Simulation summary

cubic YPtCuIn in #216 by r²SCAN -> 5s orbital population per In atom (occupied states) 1.2, EF-referenced center of mass of the occupied In 5s partial DOS -6.19 eV, 5p orbital population per In atom (occupied states) 2.4, EF-referenced center of mass of the occupied In 5p partial DOS -3.00 eV
Rb3La3US8 in R-3m by r2SCAN+rVV10 -> 5f orbital population per U atom (occupied states) 2.8, uranium 5f band centre (filled states only, valence band top at zero) -0.94 eV, 3p orbital population per S atom (occupied states) 4.8, sulfur 3p band centre (filled states only, valence band top at zero) -2.67 eV
cubic TiVMoPt in #216 by r²SCAN -> 5d orbital population per Pt atom (occupied states) 8.8, EF-referenced center of mass of the occupied Pt 5d partial DOS -4.72 eV
triclinic Sr2Co3O8 in #2 by r2SCAN+U -> 3d orbital population per Co atom (occupied states) 6.9, cobalt 3d band centre (filled states only, valence band top at zero) -3.36 eV, 2p orbital population per O atom (occupied states) 5.0, oxygen 2p band centre (filled states only, valence band top at zero) -2.74 eV